{"compound": "Na2CuTiO4", "space_group": "No. 2", "method": "r2SCAN+U", "volume [Å³/atom]": 11}
{"compound": "CaV2O6", "space_group": "No. 12", "method": "r²SCAN", "electronic permittivity by r2SCAN": 3.92}
{"compound": "GaGeAsSe", "space_group": "No. 160", "method": "r2SCAN+rVV10", "volume [Å³/atom]": 24}
{"compound": "CdZn3Ni4Pd2Pt2O16", "space_group": "No. 5", "method": "r2SCAN+U", "Debye mean of the sound speeds [km/s]": 3.06, "highest sound speed in any direction [km/s]": 6.02, "lowest sound speed in any direction [km/s]": 2.37, "acoustic impedance of a polycrystal [MRayl]": 43.4, "least lattice thermal conductivity at 300 K by Cahill's model [W/(m K)]": 1.07}
{"compound": "Rb2I3O8(IO3)", "space_group": "No. 173", "method": "HSEsol", "calculated band gap [eV]": 4.2}
{"compound": "La2CuThO6", "space_group": "No. 123", "method": "r²SCAN", "magnetic moment [μB/atom]": 0.0}
{"compound": "TlRaO3", "space_group": "No. 140", "method": "r²SCAN", "formation energy [eV/atom]": -1.4}
{"compound": "CdIn2GeN4", "space_group": "No. 36", "method": "r²SCAN", "volume [Å³/atom]": 14}
{"compound": "WRe6Ir", "space_group": "No. 187", "method": "r²SCAN", "formation energy [eV/atom]": 0.0}
{"compound": "Mg3CuGa4", "space_group": "No. 123", "method": "r²SCAN", "volume [Å³/atom]": 17}
{"compound": "Co2AlRh3S8", "space_group": "No. 160", "method": "HSE06", "calculated band gap [eV]": 0.7}
{"compound": "BeAlAsTe", "space_group": "No. 186", "system": "(11-21) slab", "method": "r²SCAN", "surface energy [J/m2]": 0.8}